SrCuZnGe2 (space group I-4m2, no. 119)
functional: r²SCAN
Sr 4d PDOS at EF (states/eV/Sr atom): 0.21
Cu 3d PDOS at EF (states/eV/Cu atom): 0.11
Zn 3d PDOS at EF (states/eV/Zn atom): 0.011
Ge 4s PDOS at EF (states/eV/Ge atom): 0.020
Ge 4p PDOS at EF (states/eV/Ge atom): 0.31

Ta3WS8 (space group Imm2, no. 44)
functional: r2SCAN+rVV10
Ta 5d PDOS at EF (states/eV/Ta atom): 0.40
W 5d PDOS at EF (states/eV/W atom): 0.66
S 3p PDOS at EF (states/eV/S atom): 0.068

Ag6IrCl12 (space group R-3, no. 148)
functional: r2SCAN+rVV10
Ag 4d PDOS at EF (states/eV/Ag atom): 0.49
Ir 5d PDOS at EF (states/eV/Ir atom): 1.22
Cl 3p PDOS at EF (states/eV/Cl atom): 0.41

MgRhIrGa (space group F-43m)
functional: r²SCAN
Rh 4d PDOS at EF (states/eV/Rh atom): 0.32
Ir 5d PDOS at EF (states/eV/Ir atom): 0.34
Ga 4s PDOS at EF (states/eV/Ga atom): 0.035
Ga 4p PDOS at EF (states/eV/Ga atom): 0.17

NiPd5Au2 (space group Pbam)
functional: r²SCAN
Ni 3d PDOS at EF (states/eV/Ni atom): 0.50
Pd 4d PDOS at EF (states/eV/Pd atom): 0.70
Au 5d PDOS at EF (states/eV/Au atom): 0.16

Zr6Pd7Al16 (space group Fm-3m, no. 225)
functional: r²SCAN
Zr 4d PDOS at EF (states/eV/Zr atom): 0.59
Pd 4d PDOS at EF (states/eV/Pd atom): 0.080
Al 3p PDOS at EF (states/eV/Al atom): 0.15

SrCaGaAl (space group Amm2, no. 38)
functional: r²SCAN
Sr 4d PDOS at EF (states/eV/Sr atom): 0.46
Ca 3d PDOS at EF (states/eV/Ca atom): 0.43
Ga 4s PDOS at EF (states/eV/Ga atom): 0.014
Ga 4p PDOS at EF (states/eV/Ga atom): 0.68
Al 3p PDOS at EF (states/eV/Al atom): 0.67

Cs5Np2F12 (space group P-1)
functional: r2SCAN+U
Np 6d PDOS at EF (states/eV/Np atom): 0.033
Np 5f PDOS at EF (states/eV/Np atom): 4.09
F 2p PDOS at EF (states/eV/F atom): 0.041

LaRuZn2 (space group C2/c)
functional: r²SCAN
La 5d PDOS at EF (states/eV/La atom): 0.69
La 4f PDOS at EF (states/eV/La atom): 0.087
Ru 4d PDOS at EF (states/eV/Ru atom): 0.52
Zn 3d PDOS at EF (states/eV/Zn atom): 0.010

CaAu2In3 (space group Pmc2_1, no. 26)
functional: r²SCAN
Ca 3d PDOS at EF (states/eV/Ca atom): 0.25
Au 5d PDOS at EF (states/eV/Au atom): 0.057
In 5s PDOS at EF (states/eV/In atom): 0.062
In 5p PDOS at EF (states/eV/In atom): 0.35

ScSn (space group I4_1/amd, no. 141)
functional: r²SCAN
Sc 3d PDOS at EF (states/eV/Sc atom): 0.37
Sn 5s PDOS at EF (states/eV/Sn atom): 0.007
Sn 5p PDOS at EF (states/eV/Sn atom): 0.13

La8SiAs3Te4 (space group R-3m)
functional: r2SCAN+rVV10
La 5d PDOS at EF (states/eV/La atom): 0.64
La 4f PDOS at EF (states/eV/La atom): 0.087
Si 3p PDOS at EF (states/eV/Si atom): 0.12
As 4s PDOS at EF (states/eV/As atom): 0.002
As 4p PDOS at EF (states/eV/As atom): 0.063
Te 5s PDOS at EF (states/eV/Te atom): 0.002

CuZr4S8 (space group F-43m, no. 216)
functional: r²SCAN
Cu 3d PDOS at EF (states/eV/Cu atom): 0.047
Zr 4d PDOS at EF (states/eV/Zr atom): 0.69
S 3p PDOS at EF (states/eV/S atom): 0.072

TiTa4Mo (space group C2/m, no. 12)
functional: r²SCAN
Ti 3d PDOS at EF (states/eV/Ti atom): 1.64
Ta 5d PDOS at EF (states/eV/Ta atom): 0.97
Mo 4d PDOS at EF (states/eV/Mo atom): 0.51

BaCuRuO5 (space group C2/c, no. 15)
functional: r2SCAN+U
Ba 5d PDOS at EF (states/eV/Ba atom): 0.046
Cu 3d PDOS at EF (states/eV/Cu atom): 0.13
Ru 4d PDOS at EF (states/eV/Ru atom): 0.93
O 2p PDOS at EF (states/eV/O atom): 0.26

SrMgRhZn2 (space group P4/mmm, no. 123)
functional: r²SCAN
Sr 4d PDOS at EF (states/eV/Sr atom): 0.72
Rh 4d PDOS at EF (states/eV/Rh atom): 0.18
Zn 3d PDOS at EF (states/eV/Zn atom): 0.007

CaY3Ni14 (space group R3m, no. 160)
functional: r²SCAN
Ca 3d PDOS at EF (states/eV/Ca atom): 0.17
Y 4d PDOS at EF (states/eV/Y atom): 0.34
Ni 3d PDOS at EF (states/eV/Ni atom): 0.75

Li3Pd3Al2 (space group R3m, no. 160)
functional: r²SCAN
Pd 4d PDOS at EF (states/eV/Pd atom): 0.20
Al 3p PDOS at EF (states/eV/Al atom): 0.66

Sc2Pd9Ag (space group P4/mmm, no. 123)
functional: r²SCAN
Sc 3d PDOS at EF (states/eV/Sc atom): 0.49
Pd 4d PDOS at EF (states/eV/Pd atom): 0.78
Ag 4d PDOS at EF (states/eV/Ag atom): 0.16

Mg2Ag8Au (space group C2/m, no. 12)
functional: r²SCAN
Ag 4d PDOS at EF (states/eV/Ag atom): 0.035
Au 5d PDOS at EF (states/eV/Au atom): 0.062

Ag7Zn4Al (space group C2/m, no. 12)
functional: r²SCAN
Ag 4d PDOS at EF (states/eV/Ag atom): 0.040
Zn 3d PDOS at EF (states/eV/Zn atom): 0.005
Al 3p PDOS at EF (states/eV/Al atom): 0.44

NbRhPd2 (space group I4/mmm, no. 139)
functional: r²SCAN
Nb 4d PDOS at EF (states/eV/Nb atom): 0.44
Rh 4d PDOS at EF (states/eV/Rh atom): 0.60
Pd 4d PDOS at EF (states/eV/Pd atom): 0.23

ZrTa2Si (space group Cmcm, no. 63)
functional: r²SCAN
Zr 4d PDOS at EF (states/eV/Zr atom): 0.49
Ta 5d PDOS at EF (states/eV/Ta atom): 0.74
Si 3p PDOS at EF (states/eV/Si atom): 0.073

Zr6RuN4 (space group Cmcm)
functional: r²SCAN
Zr 4d PDOS at EF (states/eV/Zr atom): 0.51
Ru 4d PDOS at EF (states/eV/Ru atom): 0.47
N 2p PDOS at EF (states/eV/N atom): 0.10

VNi2Pt (space group I4/mmm)
functional: r²SCAN
V 3d PDOS at EF (states/eV/V atom): 1.00
Ni 3d PDOS at EF (states/eV/Ni atom): 0.52
Pt 5d PDOS at EF (states/eV/Pt atom): 0.34

CaV2As2 (space group I4/mmm, no. 139)
functional: r²SCAN
Ca 3d PDOS at EF (states/eV/Ca atom): 0.11
V 3d PDOS at EF (states/eV/V atom): 1.01
As 4s PDOS at EF (states/eV/As atom): 0.039
As 4p PDOS at EF (states/eV/As atom): 0.18

Mg3CuAg2In3 (space group P-62m)
functional: r²SCAN
Cu 3d PDOS at EF (states/eV/Cu atom): 0.070
Ag 4d PDOS at EF (states/eV/Ag atom): 0.033
In 5s PDOS at EF (states/eV/In atom): 0.083
In 5p PDOS at EF (states/eV/In atom): 0.44

LaCuIn2 (space group I4/mmm, no. 139)
functional: r²SCAN
La 5d PDOS at EF (states/eV/La atom): 0.58
La 4f PDOS at EF (states/eV/La atom): 0.12
Cu 3d PDOS at EF (states/eV/Cu atom): 0.078
In 5s PDOS at EF (states/eV/In atom): 0.084
In 5p PDOS at EF (states/eV/In atom): 0.43

Y2In3Ge3 (space group Pmmm, no. 47)
functional: r²SCAN
Y 4d PDOS at EF (states/eV/Y atom): 0.46
In 5s PDOS at EF (states/eV/In atom): 0.083
In 5p PDOS at EF (states/eV/In atom): 0.29
Ge 4s PDOS at EF (states/eV/Ge atom): 0.077
Ge 4p PDOS at EF (states/eV/Ge atom): 0.37

LaPdAg (space group Pnma)
functional: r²SCAN
La 5d PDOS at EF (states/eV/La atom): 0.77
La 4f PDOS at EF (states/eV/La atom): 0.086
Pd 4d PDOS at EF (states/eV/Pd atom): 0.094
Ag 4d PDOS at EF (states/eV/Ag atom): 0.031

zirconium trialuminide (ZrAl3) (space group Pmmn, no. 59)
functional: r²SCAN
Zr 4d PDOS at EF (states/eV/Zr atom): 0.70
Al 3p PDOS at EF (states/eV/Al atom): 0.13

Y2CuGe (space group P21/m)
functional: r²SCAN
Y 4d PDOS at EF (states/eV/Y atom): 0.75
Cu 3d PDOS at EF (states/eV/Cu atom): 0.072
Ge 4s PDOS at EF (states/eV/Ge atom): 0.010
Ge 4p PDOS at EF (states/eV/Ge atom): 0.13